[rev-vdW-DF2] decomposition of surface-bound cyclo[C(CH(CH3)2)CH2CH2CH(CH3)CHCH] to adsorbed cyclo[C(CH(CH3)2)CH2CH2C(CH3)CHCH] and adsorbed H over Ru(10-15): breaking C-H bond distance at the TS = 1.51 Å, imaginary frequency of the transition state (magnitude, rigid slab) = 735 cm^-1, net adsorbate charge at the transition state from Bader analysis = -0.24 e, ZPE correction to the forward barrier = -0.14 eV
[rev-vdW-DF2] *CCHCH2CHC → *CCHCHCHC + *H over Ir(111): breaking C-H bond distance at the TS = 1.50 Å, imaginary frequency of the transition state (magnitude, rigid slab) = 1330 cm^-1, net adsorbate charge at the transition state from Bader analysis = -0.63 e, ZPE correction to the forward barrier = -0.19 eV
[rev-vdW-DF2] reaction RhCp(CO)2* → Rh(cyclo[CCHCHCHCH])(CO)2* + H* on Rh(111) precovered with 5.1 O per nm², A = 1.57 nm²: breaking C-H bond distance at the TS = 1.63 Å, imaginary frequency of the transition state (magnitude, rigid slab) = 693 cm^-1, net adsorbate charge at the transition state from Bader analysis = 0.01 e, ZPE correction to the forward barrier = -0.17 eV
[rev-vdW-DF2] CH3CH2OH* → CH3CHOH* + H* on Mo(110) precovered with 10.7 F/nm², A = 1.12 nm² (remark: the layer has a lower arrangement that the search missed; the barrier may be too high, as the path starts above the reactants' lowest state; the layer rearranges into a higher form than its reference, and a lower one may exist): breaking C-H bond distance at the TS = 1.59 Å, imaginary frequency of the transition state (magnitude, rigid slab) = 889 cm^-1, net adsorbate charge at the transition state from Bader analysis = -0.26 e, ZPE correction to the forward barrier = -0.20 eV